First-principles data

| formula | space group | case | theory | remark | result |
|---|---|---|---|---|---|
| In5GaPAs5 | P3m1 | - | HSE06 | - | computed largest eigenvalue gap in the neighborhood of the Fermi level 0.358 eV; computed E_LUMO − E_HOMO 0.358 eV |
| tetragonal HfZrO4 | P-4m2 | neutral Hf-site vacancy, 48-atom supercell at +2.4% equibiaxial strain parallel to (001), pure elements as reservoirs | PBE | doubtful: it includes the strain energy of another functional's geometry | E_f 15.89 eV |
| WC-type NbN | - | S substituting for N, 1 in every 18 substituted | PBEsol | - | a-axis lattice constant 2.957 Å; c 2.879 Å; mean distance between the dopant and its 6 nearest neighbours 2.332 Å; volumetric strain based on volume per atom 2.412 % |
| In2AlAsSb2 | P3m1 | under +2% of biaxial strain in the (0001) plane (on the ordered crystal's own axes) | PBEsol | - | computed E_LUMO − E_HOMO 0.018 eV |
| rhombohedral Zr2MoRh3 | R-3m | neutral Rh-site vacancy, calculated in a cell of 24 atoms | LDA | - | DOS within ~0.4 eV of E_F 1.004 states/eV per atom |
| PbGeO4 | - | (010) thin film, ~10 Å slab cut parallel to {110} of the tetragonal parent structure, with Se occupying the outermost O sites | rev-vdW-DF2 | doubtful: the cell isn't fully relaxed | DOS within ~0.2 eV of E_F 0.344 states/eV per atom |
| hexagonal Ge3Si3N8 | P-6 | C substituting for N (next to 3 Si), 1 in every 16 substituted | AM05 | - | total spin moment per cell 0.999 μ_B; max. atomic spin moment m_s 0.352 μ_B |
| hexagonal CaGe2 | P63mc | (11-20) face, d_slab = 8.0 Å | PBE | - | ionization potential (IP) 4.13 eV |
| Li3Ag | Fm-3m | neutral Li-on-Ag antisite, 32-atom cell, Ag-rich | LDA | - | E_f 0.88 eV |
| β-Ge3N4 | P63/m | (0001) face, d_slab = 7.7 Å | PBEsol | - | EA 5.24 eV |
| CdHgZnS3 | Imm2 | (010) surface, 4.0 Å film | PBE+D3(BJ) | - | ionization potential (IP) 5.58 eV |
| orthorhombic Na2PdAs2 | Cmcm | (100) face, d_slab = 12.0 Å | PBE | - | EA 2.98 eV |
| akimotoite (MgSiO3) | R-3 | (11-20) surface, 4.7 Å film | r2SCAN | doubtful: it includes the strain energy of another functional's geometry | γ_surf 1.43 J m-2 |
| monoclinic ZrHfTi2N4 | C2/m | - | MACE-MPA-0 (machine-learned potential) | - | E_f -1.74 eV per atom |
| orthorhombic Li2AgAlN2 | Pmn21 | neutral Al interstitial, 24-atom supercell, elemental reference states | MACE-MPA-0 (machine-learned potential) | - | E_f -1.04 eV |
| tetragonal Ba2HfS4 | I4/mmm | La substituting for Ba, 25% La-doped | PBEsol | - | computed largest eigenvalue gap in the neighborhood of the Fermi level 1.070 eV; computed E_LUMO − E_HOMO 0.000 eV |